Computed values

formula, symmetry, theory, remark, result
Hf4TaZn3, P4/mmm, r²SCAN, -, density of states at the Fermi level 0.64 per eV per atom
trirutile nickel(II) antimonate, -, r2SCAN+U, -, Curie-Weiss temperature θ_CW -20 K
Zr2CoSn2 intermetallic, C2/m, r²SCAN, -, elastic tensor component C46 -3.2 GPa
rubidium strontium ruthenium oxide RbSr2RuO5, Immm, HSE06, -, calculated VBM–CBM gap 2.70 eV
C2H5N5, P21/c, r2SCAN+rVV10 shifted to the HSE06 gap, -, "n(589 nm) at 5° from c 1.54; refractive index at 589 nm for light polarized almost perpendicular to the bc plane 1.82; n (E ∥ b, λ = 589 nm) 1.87"
Fr2HgSe, Fm-3m, HSE06, -, calculated smallest direct gap 2.49 eV; calculated band gap with SOC 2.14 eV; calculated minimum vertical band gap in the presence of SOC 2.25 eV
strontium manganese sulfide Sr5MnS6, C2/m, r2SCAN+rVV10, -, formation energy relative to the convex hull 72 meV per atom; atomization energy per atom 4.82 eV atom⁻¹; volumetric mass density 3.72 g/cm³
Sc3Co2Ag, P4/mmm, r²SCAN, "metallic, and in good metals electrons carry most of the heat", bulk-to-shear modulus ratio 1.85; speed of sound (longitudinal) 5.23 km/s; transverse sound velocity 2.93 km/s; mean sound speed 3.26 km/s; Debye temp. 378 K; κ_min 0.93 W m-1 K-1